DFT results

formula & system & method & remark & lower-bound log₁₀ uptake-rate ratio, Ru(0001)/hydroxylated Si3N4, at 250 °C & lower-bound log₁₀ uptake-rate ratio, Ru(0001)/hydroxylated Si3N4, at 350 °C & upper limit of log10 of the uptake rate on Ru(0001) over that on hydroxylated Si3N4 at 250 °C & upper limit of log10 of the uptake rate on Ru(0001) over that on hydroxylated Si3N4 at 350 °C \\
\hline
bare ruthenium (0001) substrate compared with a beta-Si3N4 (0001) substrate exposing 6.0 OH and 6.0 NH sites per nm² & initial uptake of tricarbonyl(trimethylenemethane)ruthenium after the inhibitor acetylacetone (enol) (100 Pa; a layer with a one-molecule gap in each cell wherever it stays), 10 Pa precursor partial pressure & transition-state theory on optB88-vdW//r²SCAN+rVV10 (no better than guessing on published processes) & r2SCAN+rVV10 missed its lab check on sticking probabilities; first steps on ideal surfaces, not a film's selectivity; the limits are for a further step that takes 1 s or no time; the slab has a lower form; this approach missed its lab check on selectivity; uptake on Ru(0001) is rough; uptake on hydroxylated Si3N4 may be too low & 10.8 & 9.1 & 12.0 & 11.3 \\